First-principles data

Ru₆ZnGa₅ intermetallic [Cmmm] by r2SCAN -> ρλ along the worst axis 7.71 ×10⁻¹⁶ Ω m², spin polarization of the current 3 %